Computed values

We ran RPBE ΔSCF on r2SCAN+rVV10 geometries on a surface Ni atom (bonded to H and 4 Si, and to Si of the adsorbate; 0.2 Å above the adsorbate-free surface's top heavy atom; one of 2 alike) beside intact adsorbed Si2H6 on clean (010) face of orthorhombic NiSi (Pnma, shortest axis b) (coverage 0.89 per nm²) (remark: its lab check passed, but had no case like this; the thin slab distorts; the surface is metastable, as it has a lower form; at best metastable, as a reacted form is lower) and found that its core-level Ni 2p3/2 binding-energy shift (relative to the substrate's own line) is -0.25 eV.